DFT results

Task: estimate the r2SCAN result for Ag7 Ba2 Mg12 (space group P-6).
Answer: atomic volume 23.0 Å³/atom

Q: What does r2SCAN+rVV10 give for Cs4RuO4 (space group C2/m)?
A: The atomic volume is 23.8 Å³/atom.

Task: estimate the r2SCAN result for LaScAg2Sn2 (space group P3m1).
Answer: main component Vzz of the EFG tensor at La -2.40 ×10²¹ V/m², η of the EFG at La 0.00, absolute value of eQV_zz/h at the lanthanum nucleus 12.0 MHz, highest pure quadrupole resonance frequency of lanthanum 2.56 MHz, main component Vzz of the EFG tensor at Sc -0.63 ×10²¹ V/m² and η of the EFG at Sc 0.00

Task: estimate the r2SCAN result for La1 Mg10 Pd2 (space group Fmmm).
Answer: number of 5d electrons per lanthanum atom in filled states 3.1, centre of gravity of the occupied La 5d states with respect to the Fermi energy -1.27 eV, number of 4f electrons per lanthanum atom in filled states 0.1, centre of gravity of the occupied La 4f states with respect to the Fermi energy -1.03 eV, number of 4d electrons per palladium atom in filled states 9.6 and centre of gravity of the occupied Pd 4d states with respect to the Fermi energy -3.10 eV

Task: estimate the r2SCAN result for Y4CuGa3 (space group P4/mmm).
Answer: number of 4p electrons per gallium atom in filled states 2.3 and centre of gravity of the occupied Ga 4p states with respect to the Fermi energy -1.99 eV

Task: estimate the r2SCAN result for Al1 Cr1 Ru2 (space group P4/mmm).
Answer: ε″ (interband, 0.5 eV) 53, ε″ (interband, 0.75 eV) 34, ε″ (interband, 1 eV) 36, ε″ (interband, 1.25 eV) 37, ε″ (interband, 1.5 eV) 35 and ε″ (interband, 2 eV) 30

Task: estimate the r2SCAN result for Cl1 Cu6 Ga1 O8 (space group Fm-3m).
Answer: pressure derivative of the band gap -1.0 meV/GPa, calculated V(dE_g/dV) 0.17 eV, calculated hydrostatic deformation potential of the lowest direct gap (dE/d ln V) 0.62 eV, logarithmic volume derivative of the magnetic moment 0.35 and modulus of hydrostatic compression 170 GPa

Q: What does r2SCAN give for Ir3 Rh3 Zr2 (space group Pmmm)?
A: The spectral width of the indefinite-permittivity range is 0.00 eV and the average interband contribution to Im(ε) in the 800–2500 nm range is 41.